Simulation summary

## a-InGaZnO₄ obtained at a quenching rate of 3 K ps⁻¹, Ga atom (bonded to 5 O at 1.84 to 2.18 Å), defect-free, quenched sample 3
HSE06 on r2SCAN geometries results
remark: such values missed their lab check; a learned potential made the glass
⁷¹Ga NMR quadrupolar coupling parameter C_Q: 12.4 MHz